Simulation summary

tetragonal intermetallic NiIr3 [P4/mmm, tetragonal] by r²SCAN -> d ln M/d ln V 24.2, bulk modulus under hydrostatic loading 318 GPa